crystal & system & method & remark & result \\
\hline
indium gallium oxide (amorphous, 1 In per 2 Ga) & O atom (bonded to 3 In and 1 Ga; 3.05 Å from the defect) at interstitial H (charge +1; as a hydroxyl; nearest metals In at 2.5 Å, In at 2.5 Å, In at 2.7 Å, Ga at 2.7 Å and Ga at 2.7 Å) & LAK on r²SCAN geometries & such values missed their lab check; a learned potential made the glass & oxygen-17 quadrupolar coupling C_Q -2.42 MHz \\
gallium zinc oxide (amorphous, 5 Ga per 1 Zn) & O atom (bonded to 2 Ga and 1 Zn at 1.85 to 1.96 Å), sample 4, generated by quenching, no defect introduced & LAK on r²SCAN geometries & such values missed their lab check; a learned potential made the glass & oxygen-17 quadrupolar coupling C_Q -3.92 MHz \\
indium gallium oxide (amorphous, 1 In per 5 Ga) & O atom (bonded to 1 In and 2 Ga at 1.98 to 2.08 Å), sample 7, generated by quenching, no defect introduced & r²SCAN with semicore states & such values missed their lab check; a learned potential made the glass & oxygen-17 quadrupolar coupling C_Q -4.14 MHz \\
amorphous In-Ga-Zn-O (In:Ga:Zn = 1:4:1) & O atom (of a hydroxyl; neighbours In at 2.11 Å (which has 5 O), In at 2.17 Å (5 O); H at 0.974 Å; 0.97 Å from the defect) at interstitial H (charge -1; as a hydroxyl; nearest metals Ga at 2.5 Å, In at 2.7 Å, In at 2.8 Å, In at 3.2 Å and Ga at 3.2 Å) & LAK on r²SCAN geometries & such values missed their lab check; a learned potential made the glass; metals trap two of the electrons, and in HSE06 such forms are almost never as stable as charge +1; the sign means little, as η is near 1 & oxygen-17 quadrupolar coupling C_Q -6.81 MHz; quadrupole asymmetry parameter η 0.90 \\
amorphous In-Ga-Zn-O (In:Ga:Zn = 3:1:1) & O atom (bonded to 3 In and 1 Zn at 2.10 to 2.24 Å), sample 5, generated by quenching, no defect introduced & r²SCAN with semicore states & such values missed their lab check; a learned potential made the glass & oxygen-17 quadrupolar coupling C_Q -1.88 MHz \\
amorphous form of In2O3 & O atom (bonded to 3 In; 3.37 Å from the defect) at interstitial H (charge -1; as a hydroxyl; nearest metals In at 2.6 Å, In at 2.7 Å, In at 2.7 Å, In at 2.7 Å and In at 2.9 Å) & LAK on r²SCAN geometries & such values missed their lab check; a learned potential made the glass; it may ionize in a larger cell; metals trap two of the electrons, and in HSE06 such forms are almost never as stable as charge +1 & oxygen-17 quadrupolar coupling C_Q 5.03 MHz \\
amorphous In-Ga-Zn-O (In:Ga:Zn = 3:2:1) & O atom (bonded to 2 In and 1 Ga at 1.81 to 2.17 Å), sample 7, generated by quenching, no defect introduced & LAK on r²SCAN geometries & such values missed their lab check; a learned potential made the glass & oxygen-17 quadrupolar coupling C_Q 5.26 MHz \\
indium zinc oxide (amorphous, 2 In per 1 Zn) & O atom (bonded to 3 In and 1 Zn at 1.98 to 2.22 Å), sample 4, generated by quenching, no defect introduced & r²SCAN with semicore states & such values missed their lab check; a learned potential made the glass & oxygen-17 quadrupolar coupling C_Q 0.61 MHz \\
amorphous In-Ga-Zn-O (In:Ga:Zn = 1:2:1) & O atom (bonded to 2 Ga and 1 Zn; 2.92 Å from the defect) at interstitial H (charge -1; as H on metal; nearest metals Ga at 1.5 Å, Ga at 2.6 Å, Ga at 2.8 Å, Ga at 3.4 Å and Zn at 3.4 Å) & HSE06 on r²SCAN geometries & such values missed their lab check; a learned potential made the glass; usually not the lowest form at this charge; includes a lasting rearrangement of the glass & oxygen-17 quadrupolar coupling C_Q -5.67 MHz \\
amorphous In-Ga-Zn-O (In:Ga:Zn = 2:3:1) & O atom (bonded to 2 In and 1 Ga; 3.89 Å from the defect) at an O vacancy holding two H (charge +2; as one H on metal and a hydroxyl; the missing O was bonded to 1 In and 2 Ga; nearest metals Ga at 1.9 Å, In at 1.9 Å, Ga at 3.1 Å, Ga at 3.2 Å and Ga at 3.6 Å) & r2SCAN meta-GGA & such values missed their lab check; a learned potential made the glass; includes a lasting rearrangement of the glass & oxygen-17 quadrupolar coupling C_Q 4.84 MHz; quadrupole asymmetry parameter η 0.23 \\
indium gallium oxide (amorphous, 2 In per 1 Ga) & O atom (bonded to 1 In and 2 Ga; 2.71 Å from the defect) at an O vacancy holding one H (charge -1; as H on metal; the missing O was bonded to 1 In and 2 Ga; nearest metals Ga at 1.7 Å, Ga at 1.9 Å, In at 1.9 Å, In at 3.2 Å and In at 3.3 Å) & LAK on r²SCAN geometries & such values missed their lab check; a learned potential made the glass; it may ionize in a larger cell; metals trap two of the electrons, and in HSE06 such forms are almost never as stable as charge +1 & oxygen-17 quadrupolar coupling C_Q 5.24 MHz \\
amorphous In-Ga-Zn-O (In:Ga:Zn = 2:1:3) & O atom (bonded to 3 In and 1 Ga; 3.14 Å from the defect) at an O vacancy (charge 0; the missing O was bonded to 1 Ga and 3 Zn; nearest metals Ga at 1.6 Å, Zn at 1.7 Å, Zn at 1.9 Å, Zn at 2.4 Å and Zn at 3.4 Å) & HSE06 on r²SCAN geometries & such values missed their lab check; a learned potential made the glass & oxygen-17 quadrupolar coupling C_Q 2.47 MHz \\
indium zinc oxide (amorphous, 5 In per 1 Zn) & O atom (bonded to 3 In; 2.69 Å from the defect) at two interstitial H from a split H2 (charge 0; as one H on metal and a hydroxyl; the metals nearest to either H are In at 1.8 Å, Zn at 2.3 Å, In at 2.6 Å, In at 2.8 Å and In at 3.2 Å) & HSE06 on r²SCAN geometries & such values missed their lab check; a learned potential made the glass & oxygen-17 quadrupolar coupling C_Q 3.13 MHz \\
indium gallium oxide (amorphous, 1 In per 1 Ga) & O atom (bonded to 2 In and 1 Ga; 2.72 Å from the defect) at an O vacancy holding two H (charge +2; as one H on metal and a hydroxyl; the missing O was bonded to 2 In and 1 Ga; nearest metals Ga at 1.8 Å, In at 2.3 Å, In at 2.9 Å, In at 3.7 Å and Ga at 3.7 Å) & LAK on r²SCAN geometries & such values missed their lab check; a learned potential made the glass & oxygen-17 quadrupolar coupling C_Q 3.26 MHz \\
gallium zinc oxide (amorphous, 2 Ga per 1 Zn) & O atom (bonded to 2 Ga and 1 Zn; 3.01 Å from the defect) at an O vacancy with one H 2.6 Å away (charge -1; as H on metal; the missing O was bonded to 3 Ga; the metals nearest to the vacant site are Ga at 1.4 Å, Ga at 1.6 Å, Ga at 2.2 Å, Ga at 3.4 Å and Zn at 3.4 Å) & HSE06 on r²SCAN geometries & such values missed their lab check; a learned potential made the glass; metals trap two of the electrons & oxygen-17 quadrupolar coupling C_Q 5.89 MHz \\
amorphous InGaZnO4 quenched at 3 K/ps & O atom (bonded to 1 In and 2 Ga at 1.86 to 2.15 Å), sample 6, generated by quenching, no defect introduced & LAK on r²SCAN geometries & such values missed their lab check; a learned potential made the glass & oxygen-17 quadrupolar coupling C_Q 3.73 MHz \\
amorphous In-Zn oxide (In:Zn = 1:3) & O atom (bonded to 1 In and 3 Zn; 3.17 Å from the defect) at an O vacancy (charge +2; the missing O was bonded to 2 In and 2 Zn; nearest metals In at 2.4 Å, In at 2.5 Å, Zn at 2.5 Å, Zn at 2.9 Å and Zn at 2.9 Å) & r2SCAN meta-GGA & such values missed their lab check; a learned potential made the glass & oxygen-17 quadrupolar coupling C_Q 2.67 MHz; quadrupole asymmetry parameter η 0.36 \\
amorphous In-Ga-Zn oxide (In:Ga:Zn = 5:1:3) & O atom (bonded to 2 In and 2 Zn; 4.00 Å from the defect) at interstitial H (charge -1; as H on metal; nearest metals In at 1.8 Å, In at 2.0 Å, Zn at 2.5 Å, Zn at 2.7 Å and In at 2.9 Å) & r2SCAN meta-GGA & such values missed their lab check; a learned potential made the glass; usually not the lowest form at this charge & oxygen-17 quadrupolar coupling C_Q 3.46 MHz; quadrupole asymmetry parameter η 0.09 \\
gallium zinc oxide (amorphous, 1 Ga per 2 Zn) & O atom (bonded to 2 Ga and 1 Zn; 2.32 Å from the defect) at interstitial H (charge -1; as a hydroxyl; nearest metals Ga at 2.3 Å, Zn at 2.4 Å, Ga at 2.6 Å, Ga at 2.7 Å and Zn at 2.8 Å) & HSE06 on r²SCAN geometries & such values missed their lab check; a learned potential made the glass; it may ionize in a larger cell; metals trap two of the electrons, and in HSE06 such forms are almost never as stable as charge +1 & oxygen-17 quadrupolar coupling C_Q 4.35 MHz \\
amorphous form of Ga2O3 & O atom (bonded to 3 Ga; 2.49 Å from the defect) at interstitial H (charge -1; as a hydroxyl; nearest metals Ga at 2.3 Å, Ga at 2.5 Å, Ga at 2.7 Å, Ga at 2.8 Å and Ga at 3.0 Å) & HSE06 on r²SCAN geometries & such values missed their lab check; a learned potential made the glass; metals trap two of the electrons; includes a lasting rearrangement of the glass & oxygen-17 quadrupolar coupling C_Q 4.30 MHz \\
amorphous In-Ga-Zn-O (In:Ga:Zn = 10:1:1) & O atom (bonded to 4 In; 2.75 Å from the defect) at an O vacancy (charge 0; the missing O was bonded to 4 In; nearest metals In at 1.8 Å, In at 2.0 Å, In at 2.4 Å, In at 2.7 Å and In at 3.9 Å) & HSE06 on r²SCAN geometries & such values missed their lab check; a learned potential made the glass & oxygen-17 quadrupolar coupling C_Q 3.82 MHz \\
gallium zinc oxide (amorphous, 1 Ga per 1 Zn) & O atom (bonded to 1 Ga and 3 Zn; 2.61 Å from the defect) at an O vacancy with one H 2.5 Å away (charge -1; as H on metal; the missing O was bonded to 1 Ga and 2 Zn; the metals nearest to the vacant site are Ga at 1.6 Å, Zn at 1.7 Å, Zn at 2.2 Å, Ga at 2.9 Å and Ga at 3.3 Å) & r2SCAN meta-GGA & such values missed their lab check; a learned potential made the glass; metals trap two of the electrons & oxygen-17 quadrupolar coupling C_Q 3.30 MHz; quadrupole asymmetry parameter η 0.88 \\
amorphous In-Ga-Zn oxide (In:Ga:Zn = 5:1:6) & O atom (bonded to 2 In and 2 Zn at 1.96 to 2.30 Å), defect-free, quenched sample 6 & LAK on r²SCAN geometries & such values missed their lab check; a learned potential made the glass & oxygen-17 quadrupolar coupling C_Q -3.20 MHz \\
indium zinc oxide (amorphous, 1 In per 1 Zn) & O atom (bonded to 4 In; 3.17 Å from the defect) at an O vacancy holding one H (charge +1; as H on metal; the missing O was bonded to 3 In and 1 Zn; nearest metals Zn at 1.8 Å, In at 2.2 Å, In at 2.3 Å, In at 2.8 Å and In at 2.9 Å) & r2SCAN meta-GGA & such values missed their lab check; a learned potential made the glass & oxygen-17 quadrupolar coupling C_Q -3.49 MHz; quadrupole asymmetry parameter η 0.48 \\
amorphous In-Ga-Zn-O (In:Ga:Zn = 3:1:2) & O atom (bonded to 2 In, 1 Ga and 1 Zn; 2.75 Å from the defect) at interstitial H (charge -1; as H on metal; nearest metals In at 1.8 Å, Zn at 2.0 Å, Ga at 2.7 Å, In at 2.8 Å and Zn at 2.9 Å) & HSE06 on r²SCAN geometries & such values missed their lab check; a learned potential made the glass; usually not the lowest form at this charge; includes a lasting rearrangement of the glass; the sign means little, as η is near 1 & oxygen-17 quadrupolar coupling C_Q -2.41 MHz \\
indium zinc oxide (amorphous, 1 In per 5 Zn) & O atom (bonded to 4 Zn at 1.91 to 2.05 Å), sample 4, generated by quenching, no defect introduced & r²SCAN with semicore states & such values missed their lab check; a learned potential made the glass & oxygen-17 quadrupolar coupling C_Q 1.81 MHz \\
amorphous In-Ga-Zn-O (In:Ga:Zn = 1:3:6) & O atom (bonded to 2 Ga and 2 Zn; 2.69 Å from the defect) at an O vacancy holding one H (charge -1; as H on metal; the missing O was bonded to 1 In, 1 Ga and 2 Zn; nearest metals Zn at 1.5 Å, Ga at 1.7 Å, Zn at 2.0 Å, In at 2.6 Å and Ga at 3.5 Å) & r2SCAN meta-GGA & such values missed their lab check; a learned potential made the glass; metals trap two of the electrons, and in HSE06 such forms are almost never as stable as charge +1; the sign means little, as η is near 1 & oxygen-17 quadrupolar coupling C_Q 2.56 MHz; quadrupole asymmetry parameter η 0.95 \\
indium zinc oxide (amorphous, 1 In per 2 Zn) & O atom (bonded to 4 In; 2.66 Å from the defect) at an O vacancy with one H 2.5 Å away (charge -1; as H on metal; the missing O was bonded to 1 In and 3 Zn; the metals nearest to the vacant site are In at 1.6 Å, Zn at 1.8 Å, Zn at 1.8 Å, Zn at 2.1 Å and In at 3.4 Å) & LAK on r²SCAN geometries & such values missed their lab check; a learned potential made the glass; it may ionize in a larger cell; metals trap two of the electrons, and in HSE06 such forms are almost never as stable as charge +1 & oxygen-17 quadrupolar coupling C_Q -1.71 MHz \\